Simulation summary

LaIrO3 in Pnma was studied in r2SCAN, where its modulus of the iridium nuclear quadrupole coupling e²Qq/h equals 122 MHz and its maximum iridium nuclear quadrupole resonance (NQR) frequency equals 63.0 MHz.

SrLaAu in Cmcm was studied in r2SCAN, where its main component V_zz of the EFG tensor at Au equals -15.3 ×10²¹ V/m², its Au-site field-gradient asymmetry parameter equals 0.42, its modulus of the gold nuclear quadrupole coupling e²Qq/h equals 203 MHz and its maximum gold nuclear quadrupole resonance (NQR) frequency equals 104 MHz.

Within r2SCAN+rVV10, Sr2BiAlSe5 in Cmc21 is found to have an rms displacement u_rms of Sr along [100] at T = 298 K of 0.094 Å, a √⟨u_b²⟩ of Sr at 298 K of 0.130 Å, a u_rms,∥c(Sr, 298 K) of 0.118 Å, an rms displacement u_rms of Bi along [100] at T = 298 K of 0.093 Å, a √⟨u_b²⟩ of Bi at 298 K of 0.105 Å and a u_rms,∥c(Bi, 298 K) of 0.111 Å.

La₂CoPt₃As₄ in No. 115 was studied in r2SCAN + spin-orbit coupling, where its MCA constant equals -0.051 MJ/m³ and its E_MCA equals -0.061 meV per magnetic atom.

Within r2SCAN+rVV10 shifted to the HSE06 gap, C₂₁H₁₅ClO in No. 9 is found to have an Abbe value of 5.3.

Within r2SCAN, Pb2(BO3)Br in P321 (at 300 K) is found to have a 100 × τ_4ph⁻¹/τ_total⁻¹ for heat-carrying modes of 19 and a percent of lattice heat conduction due to interband phonon tunneling of 11.

Europium at the thulium position in Tm₄O₄(BO₃)Cl in No. 14 (Wyckoff position 4e (0.32, 0.61, 0.78), at the chemical potential limit most favorable to the defect) was studied in r2SCAN with HSE06 band edges, where its formation energy at the VBM for charge state +1 equals -0.42 eV and its formation energy at the VBM for charge state 0 equals 0.26 eV.

Within r2SCAN, the 193Ir nuclear gamma resonance (NGR) spectrum of ScCoIr in No. 74 is found to have an electric quadrupole splitting at the iridium nucleus of -4.78 mm/s, a main component V_zz of the EFG tensor at Ir of -30.8 ×10²¹ V/m² and an Ir-site field-gradient asymmetry parameter of 0.20.